Calculated properties

- CaYLi2Pb2 (C2/m): PET-OMat-S (machine-learned potential) volume per atom 25.4 Å^3/atom
- Sc2TaNbPd12 (I4/mmm): SevenNet-0 (machine-learned potential) K0 160 GPa
- VNi2Ga (P63/mmc): DFT (r2SCAN) a-axis length 3.947 Å, unit-cell edge length c 7.325 Å
- BaPt2Zn2 (I4/mmm), (100) surface, 8.6 Å film: hybrid DFT (HSE06) WF 3.29 eV
- La2CoNiO5 (P-1): DFT (r2SCAN) largest local magnetic moment (spin contribution) 2.465 μB
- La9ScSn2 (P4/mmm), neutral La vacancy (site 1 of 4), 24-atom cell, from the pure elements: DFT (LDA) (remark: doubtful: it includes the strain energy of another functional's geometry) formation energy E_f 1.51 eV
- Sc3Ni4Ge2Si2 (Immm), neutral germanium-on-silicon antisite defect (Ge_Si), 33-atom cell: hybrid DFT (HSE06) near-Fermi-level density of states (DOS, window half-width ≈ 0.4 eV) 0.312 states/eV per atom
- Ba2V5O9 (P4/mmm), neutral vacant oxygen site (Va_O) (site 4 of 4), 32-atom cell: DFT (r2SCAN) (remark: doubtful) average outward displacement of the defect's nearest neighbors 0.055 Å, greatest distance moved by any host atom 0.169 Å
- ZrGeO4 (C2/c), Ru substituting for Zr, 1 in 4: WC total spin moment ms of the cell 2 μB, largest local magnetic moment (spin contribution) 1.382 μB
- beta-MoGe2 (I4/mmm): PBEsol+DMFT largest persistent d-electron local moment in the paramagnet 0.059 μB, maximum equal-time d-shell moment 1.709 μB
- ScZnVO4 (Imma), neutral Sc-on-V antisite, 28-atom cell, from the pure elements: DFT-PBEsol formation energy E_f -2.97 eV
- CaPd4P2 (P42/mnm), (001) surface, 9.2 Å film: MACE-MPA-0 (machine-learned potential) surface energy 1.06 J/m^2
- Cs2NiCl5 (I4mm): DFT (r2SCAN) calculated width of the largest electronic gap close to EF 0.845 eV, calculated energy of the lowest unoccupied state relative to the highest occupied state 0.845 eV
- In6AlAs6Sb (Cm), Sn substituting for As (site 2 of 6), 1 in 18: DFT (r2SCAN) calculated energy of the lowest unoccupied state relative to the highest occupied state 0.000 eV
- Y2CoAl (P4/mmm), (110) surface, 9.6 Å film: DFT (r2SCAN) WF 3.63 eV
- Ru3Co4Ge2Si2 (P3m1): DFT (r2SCAN) a-axis length 3.951 Å, unit-cell edge length c 10.55 Å